DFT results

crystal  system  theory  remark  result
(010)-oriented monoclinic ZrO₂ between two (001)-oriented TiN electrodes  Zr atom (bonded to 7 O at 2.01 to 2.79 Å and 1 N at 2.64 Å; 2.7 Å into the monoclinic ZrO2(010) from the electrode's outer plane) in a stack  r²SCAN ΔSCF  atoms' shifts narrowly missed their lab check; one small model of the interface; the stack has a lower, rebuilt form; the stack's own moments are left out; a final state screened by an electron from the metal, up to 1 eV under the poorly screened one; the oxide's binding energies are probably too high  Fermi-referenced Zr 3d binding energy of the solid minus the vacuum-referenced value for ZrF₄ gas -8.59 eV
orthorhombic Hf₀.₅Zr₀.₅O₂ capacitor with TiN(111) electrodes  Zr atom (bonded to 6 O at 2.13 to 2.42 Å; 2.5 Å into the orthorhombic Hf0.5Zr0.5O2 from the electrode's outer plane that the polarization points towards) in a stack  LAK ΔSCF on r²SCAN geometries  atoms' shifts narrowly missed their lab check; one small model of the interface; the stack's own moments are left out; a final state screened by an electron from the metal, up to 1 eV under the poorly screened one; the oxide's binding energies are probably too high  Fermi-referenced Zr 3d binding energy of the solid minus the vacuum-referenced value for ZrF₄ gas -10.38 eV
monoclinic-phase (001) ZrO₂ on top of a-SiO₂  mean line of the regular Zr atoms inside the monoclinic ZrO2 in a stack  r²SCAN ΔSCF on HSE06 geometries  one small model of the interface  difference of the Zr 3d binding energy from that of gaseous ZrF4 (the solid's counted from the valence band maximum of monoclinic ZrO2, and the gas's from the vacuum level) -11.21 eV
amorphous Hf0.5Zr0.5O2 on amorphous SiO2  mean line of the regular Zr atoms inside the amorphous Hf0.5Zr0.5O2 in a stack  HSE06 ΔSCF  one small model of the interface  Zr 3d XPS chemical shift relative to the free ZrF₄ molecule (solid referred to the valence band edge of amorphous Hf₀.₅Zr₀.₅O₂, molecule to the vacuum level) -11.94 eV
amorphous ZrO₂ film between (111)-oriented platinum electrodes  Zr atom (bonded to 6 O at 2.04 to 2.45 Å and 1 Pt at 2.81 Å; 2.8 Å into the amorphous ZrO2 from the electrode's outer plane) in a stack  r²SCAN ΔSCF  atoms' shifts narrowly missed their lab check; one small model of the interface; the oxide's binding energies are probably too high  Fermi-referenced Zr 3d binding energy of the solid minus the vacuum-referenced value for ZrF₄ gas -9.75 eV
W(001)/o-Hf₀.₅Zr₀.₅O₂/W(001) capacitor with an excess of 6.0 O/nm²  Zr atom (bonded to 7 O at 2.08 to 2.60 Å; 3.4 Å from the defect's centre; 2.9 Å into the orthorhombic Hf0.5Zr0.5O2 from the electrode's outer plane that the polarization points towards) at H on O's site (1.1 Å outside the electrode's outer plane that the polarization points towards) in a stack  PBEsol ΔSCF on r²SCAN geometries  atoms' shifts narrowly missed their lab check; one small model of the interface; the stack has a lower, rebuilt form; includes a wider rearrangement of the stack; a final state screened by an electron from the metal, up to 1 eV under the poorly screened one; the oxide's binding energies are probably too high  Fermi-referenced Zr 3d binding energy of the solid minus the vacuum-referenced value for ZrF₄ gas -9.55 eV